Computed values

CH3C(C)CHCC* → CH3C(C)CHC* + C* on Ru(0001) was studied in harmonic transition-state theory on rev-vdW-DF2 (remark: this method missed its lab check on barriers), where its log10 of the forward rate constant in s⁻¹ (200 °C) equals 1.4, its log10 of the forward rate constant in s⁻¹ (300 °C) equals 3.5, its log10 of the forward rate constant in s⁻¹ (400 °C) equals 4.9 and its log10 of the backward rate constant in s⁻¹ (300 °C, per site at unit coverages) equals -1.7.